DFT results

grain boundary diffusion of Bi along the Σ5 (310)[001] symmetric tilt grain boundary in fcc Cu / DFT (PBEsol) (remark: the same calculation in r2SCAN missed its lab check) / Bi–V pair migration energy along [001] (Cu sites): 1.80 eV / Bi–V pair migration energy along [1-30] (Cu sites): 2.00 eV